Calculated properties

Rb4InHf2SnTaO12 (P3m1); r²SCAN; formation energy -2.59 eV/atom
HfCu$_2$As$_2$ (0001) (P-3m1, no. 164); r²SCAN; surface formation energy 0.50 J/m^2
LaCoGe (P2$_1$3, no. 198); r²SCAN; shear modulus 21 GPa; tensile modulus 58 GPa
NiS2O7 (P21/c), (110) surface, on: cation; r2SCAN+U; adsorption energy of H$_2$O at a cation site -1.19 eV; adsorption energy of NH$_3$ at a cation site -1.60 eV; adsorption energy difference (H$_2$O minus NH$_3$) at a metal or metalloid cation site 0.41 eV
ordered K$_{0.5}$Na$_{0.5}$F (P6$_3$/mmc, no. 194); r2SCAN+rVV10; calculated energy gap 6.85 eV
LaUO$_4$ (I4$_1$/amd, no. 141); HSE06; calculated energy gap 2.59 eV
Fe$_3$Rh$_2$Al (P4/mmm, no. 123); r²SCAN; shear modulus 99 GPa; tensile modulus 255 GPa
ThFe$_3$Hg$_2$ (P6/mmm, no. 191); r²SCAN; atomic volume 18.9 Å3/atom
Hf$_7$Nb$_{42}$Ge$_{23}$ (Pm, no. 6); r²SCAN; shear modulus 65 GPa; tensile modulus 172 GPa
BaAg$_2$GeS$_4$ (I-42m, no. 121); HSE06 with spin-orbit coupling; calculated energy gap 1.64 eV; vs measured: band gap = 2.12 eV (tetragonal)
Si$_{37}$C$_{35}$ (P3m1, no. 156); r²SCAN; net magnetic moment μ 0.00 μB/atom
γ-CuMoO$_4$; r2SCAN+U (on a learned potential's structures, which DFT didn't relax again where its forces were small, with any size correction from that potential's own relaxations) (remark: here with no correction for the supercell's size); 3D percolation barrier for vacancy-mediated O migration 1.76 eV
In$_2$TeS$_2$ (I4$_1$md, no. 109); HSEsol; net magnetic moment μ 0.00 μB/atom
Cs3LiGe4O10 (P-421m); r²SCAN; self-trapping energy E$_{ST}$ of a hole 0.94 eV; hole polaron level above the VBM 2.15 eV
Al$_4$Si$_4$C$_7$ (R-3m, no. 166); r²SCAN; incompressibility 196 GPa
Zr$_5$O$_4$ (I4/m, no. 87); r²SCAN; net magnetic moment μ 0.00 μB/atom
LaRh2P2 (P4/nmm), (102) surface; r²SCAN; surface formation energy 1.11 J/m^2
MgAu$_2$O$_4$ (C2/c, no. 15); r²SCAN; net magnetic moment μ 0.00 μB/atom
Pd$_4$Zn$_3$Si (P4/mmm, no. 123); PBEsol; mass density 9.88 g cm⁻³; energy above the lowest-energy combination of other phases 35 meV atom⁻¹; total DOS at the Fermi energy 0.41 per eV per atom
LiZnSnSbO$_6$ (Pnn2, no. 34); r2SCAN+rVV10; incompressibility 152 GPa
ordered RhIn$_{0.5}$Al$_{0.5}$ (1 1 0) (Fm-3m, no. 225); r²SCAN (remark: on (110), with the saddle 0.59 eV below the gas); ΔE‡_diss from H$_2$(g) (r²SCAN) 0 eV
cubic BaVO$_3$, double counting: following, kelvin: 600; r2SCAN+DMFT at 600 K, paramagnetic; E$_g$ (DMFT, paramagnetic) 0.0 eV
NaLaBiSb3O11 (P23); r²SCAN; shear modulus 59 GPa; tensile modulus 154 GPa
CuCr2Se4 (Fd-3m); r²SCAN; net magnetic moment μ 0.75 μB/atom; vs measured: saturation moment per atom = 0.706 μB (spinel, 4 K)
Ac4Bi2MgO4 (I4/mmm); r2SCAN, harmonic; min ω$_{opt}$(Γ) (r2SCAN, < 0 if imaginary) 27 1/cm; r2SCAN maximum zone-center phonon frequency without the nonanalytic correction 481 1/cm; lowest cell-doubling phonon frequency (r2SCAN, negative if imaginary) 16 1/cm; wavenumber of the largest imaginary mode at the r²SCAN level (written as negative, 0 if absent) 0 1/cm; r²SCAN maximum phonon frequency ω$_{max}$ 497 1/cm; average phonon frequency (r2SCAN) 189 1/cm
Ni$_8$CrNb$_{15}$O$_{48}$ (P1, no. 1); r2SCAN+U; mass density 5.59 g cm⁻³; energy above the lowest-energy combination of other phases 28 meV atom⁻¹
SiC (P3); r²SCAN; formation energy -0.24 eV/atom; vs measured: SiC (phase not stated): formation enthalpy = -65.3 kJ/mol (298 K)
Sr5Si2N6 (C2/m); HSE06; calculated E$_g$^dir 2.78 eV; calculated band gap with SOC 2.60 eV
Cs6K2BaTi2O9 (P-1); r²SCAN; net magnetic moment μ 0.00 μB/atom
Ge$_{11}$S$_2$ (0 1 0) (Cmcm, no. 63); r²SCAN; surface formation energy 0.32 J/m^2
Ti$_{24}$Ta$_2$O$_{53}$ (C2, no. 5); r2SCAN+U (remark: the crystal is unstable); reaction energy for O$_2$ evolution 2.64 eV per molecule
Ta$_7$B$_2$C$_6$ (P-3m1, no. 164); r²SCAN; mass density 14.07 g cm⁻³; energy above the lowest-energy combination of other phases 20 meV atom⁻¹; cohesive energy (E$_{coh}$) 8.27 eV/atom; total DOS at the Fermi energy 0.31 per eV per atom